{"compound": "Ga2TeS", "system": "sheet", "method": "DFT-HSE06", "ionization potential [eV]": 6.02}
{"compound": "TlGaSe2", "space_group": "I4/mcm", "system": "(100) surface, 8.0 Å film", "method": "DFT-r2SCAN", "ionization potential [eV]": 6.10}
{"compound": "Cu2HfS3", "space_group": "P21/m, No. 11", "system": "(100) face, 12.1 Å film", "method": "SOGGA", "ionization potential [eV]": 4.85}
{"compound": "anticotunnite Mg2Si", "system": "(010) face, 4.2 Å film", "method": "DFT-HSE06", "ionization potential [eV]": 3.39}
{"compound": "Pb4SSeTe2", "space_group": "C2/m, No. 12", "system": "(010) face, 11.0 Å film", "method": "DFT-r2SCAN", "ionization potential [eV]": 4.62}
{"compound": "CsScCdCl6", "space_group": "P312, No. 149", "system": "(11-20) face, 6.7 Å film", "method": "DFT (LDA)", "ionization potential [eV]": 7.53}
{"compound": "MgPtO3", "space_group": "R3c, No. 161", "system": "(11-20) face, 10.3 Å film", "method": "DFT-PBEsol", "ionization potential [eV]": 6.04}
{"compound": "Cs2AgRhF6", "space_group": "Fm-3m, No. 225", "system": "(110) face, 9.3 Å film", "method": "HSE12", "ionization potential [eV]": 6.97}
{"compound": "Ca3VN3", "space_group": "Cmcm, No. 63", "system": "(001) face, 5.0 Å film", "method": "DFT (LDA)", "ionization potential [eV]": 2.57}
{"compound": "NaAlF4", "space_group": "Cmcm, No. 63", "system": "(110) face, 3.5 Å film", "method": "vdW-DF-cx", "ionization potential [eV]": 8.13}
{"compound": "Ba2SH2", "space_group": "P-3m1, No. 164", "system": "(11-20) face, 8.9 Å film", "method": "TPSS", "ionization potential [eV]": 3.87}
{"compound": "Gd2ZrO5", "space_group": "Cmcm", "system": "(001) surface, 10.9 Å film", "method": "DFT-PBEsol", "ionization potential [eV]": 3.95}
{"compound": "InTaO4", "space_group": "Cmmm, No. 65", "system": "(100) face, 16.9 Å film", "method": "DFT-HSE06", "ionization potential [eV]": 7.69}
{"compound": "PbAt2", "space_group": "P63mc, No. 186", "system": "free-standing 2D crystal, 2 layers", "method": "mBEEF", "ionization potential [eV]": 6.14}
{"compound": "BaSiTe3", "space_group": "P-1", "system": "(100) surface, 11.3 Å film", "method": "DFT-r2SCAN", "ionization potential [eV]": 4.93}
{"compound": "AuSbTe", "space_group": "C2/c, No. 15", "system": "(110) face, 12.6 Å film", "method": "HSE12", "ionization potential [eV]": 5.08}
{"compound": "SrAlSiH", "system": "(11-20)-oriented film, about 8 Å thick, with Br for the outermost H", "method": "DFT-PBEsol", "ionization potential [eV]": 4.43}
{"compound": "CsAlCl4", "space_group": "Pnma, No. 62", "system": "(100) face, 11.6 Å film", "method": "HISS", "ionization potential [eV]": 8.79}
{"compound": "ScCuSe2", "space_group": "C2/m, No. 12", "system": "(110) face, 11.1 Å film", "method": "DFT-HSE06", "ionization potential [eV]": 5.83}
{"compound": "TiS2I2", "system": "Cl substituting for S (site 1 of 2) in a sheet, 1 in 12", "method": "optPBE-vdW", "remark": "doubtful", "ionization potential [eV]": 5.70}
{"compound": "Ca4PBr5", "space_group": "C2/m, No. 12", "system": "(010) face, 8.3 Å film", "method": "r2SCAN+SOC", "ionization potential [eV]": 4.41}
{"compound": "TaN", "space_group": "I41md, No. 109", "system": "(110) face, 5.1 Å film", "method": "DFT-HSE06", "ionization potential [eV]": 3.30}
{"compound": "Zn4O3S", "space_group": "I-42m, No. 121", "system": "(100) face, 9.6 Å film", "method": "DFT-HSE06", "ionization potential [eV]": 5.08}
{"compound": "Cs2PbCl2Br2", "space_group": "I4/mmm, No. 139", "system": "(100) face, 11.2 Å film", "method": "DFT-PBEsol", "ionization potential [eV]": 5.43}